Calculated properties

Formula & Case & Functional & Scandium 3d content of the orbital containing the added electron in the relaxed negative ion [%] & Scandium 4s content of the orbital containing the added electron in the relaxed negative ion [%] & Weight of the relaxed anion's excess-electron orbital outside the span of the occupied free-atom shells [%] & rms radius of the added electron's orbital at the anion equilibrium geometry [angstrom] \\
\hline
gaseous ScCl3(PMe3) & name: trichloro(trimethylphosphine)scandium & ωB97M-V//ωB97X-D3(BJ) & 60 & 11 & 20 & 1.7 \\